Calculated properties

MACE-MPA-0 (machine-learned potential) gives tetragonal IrInO4 [I41md] a bulk modulus B of 181 GPa. r²SCAN+D3(BJ) predicts that monoclinic Hf2Sn3Se10 [C2/m] has a bulk modulus B of 31 GPa. PET-OMAD-S (machine-learned potential) gives HfTaNbWSi2 [Cm] a bulk modulus B of 180 GPa. MACE-MPA-0 (machine-learned potential) predicts that orthorhombic Y4CN [Imma] has a bulk modulus B of 70 GPa. DFT-PBEsol predicts that Mg3CdSn2O8 [Pm] has a bulk modulus B of 124 GPa. PET-OMat-S (machine-learned potential) predicts that orthorhombic LaAuInGa2 [Imm2] has a bulk modulus B of 71 GPa. PET-OMat-S (machine-learned potential) predicts that orthorhombic Pt2Ni3GeSi3 [Amm2] has a bulk modulus B of 162 GPa. DFT (r2SCAN) gives rhombohedral K3RbCdP2 [R3m] a bulk modulus B of 17 GPa. MACE-MPA-0 (machine-learned potential) predicts that tetragonal Ti5NiGa4 [P4/mmm] has a bulk modulus B of 125 GPa. MACE-MPA-0 (machine-learned potential) predicts that AgCu7 [I4/mmm] has a bulk modulus B of 124 GPa. DFT (r2SCAN) predicts that orthorhombic V2MoMn [Pmma] has a bulk modulus B of 243 GPa. EAM (force field) predicts that tetragonal TiTaMo2 [P4mm] has a bulk modulus B of 199 GPa.